Si-O bond breaking by F⁻(aq) in SiO₂ modeled as a Si(OH)F₂-OSiH₃ cluster, 3 extra explicit H2O, [etchant] = 1 M, associative alternative to the lowest pathway found; ωB97M-V/SMD//B3LYP-D4 (remark: this method missed its lab check; rough, as a constrained structure stands in for a saddle); Gibbs energy of activation at 25 °C taken as the largest increase from the reactants or any preceding minimum: 72.8 kJ/mol
reaction SiH₂(OH)-SiH₃ + H2O (Si-Si cleavage, aqueous, Si cluster model), alternative associative route rather than the lowest found, in neat water with 3 additional explicit waters; ωB97M-V/SMD//B3LYP-D4 (remark: this method missed its lab check); Gibbs energy of activation at 25 °C taken as the largest increase from the reactants or any preceding minimum: 106.5 kJ/mol
neutral Si–N hydrolysis of Si(NH₂)F₂-NH₂ (Si3N4 cluster model) in water, 3 additional explicit water molecules, pure water, associative mechanism; r²SCAN-D4/SMD//B3LYP-D4 (remark: this method missed its lab check; ωB97M-V's Si-N barriers are far below those from measured etch rates); Gibbs energy of activation at 25 °C taken as the largest increase from the reactants or any preceding minimum: 27.6 kJ/mol; log10 of the per-bond transition state theory rate in s⁻¹ at 25 °C in pure H2O: 8.0
aqueous Ga-P scission with HCl as the etching species (Ga(OH)₂(H₂O)-PH₂ cluster for GaP), route starting with metal binding of the new group, in 1 M pre-associated etchant with 3 extra explicit solvent waters; DLPNO-CCSD(T)/CBS//B3LYP-D4 plus ωB97M-V/SMD solvation (remark: this method missed its lab check; the metal has fewer neighbors than in many solids, so may react far more easily than its film; the metal may hold too few waters; ωB97M-V's barriers on metals are below measured ones); Gibbs energy of activation at 25 °C taken as the largest increase from the reactants or any preceding minimum: 74.4 kJ/mol; common logarithm of the transition-state theory (TST) rate per bond per second with 1 molar pre-associated etchant at 25 °C: -0.2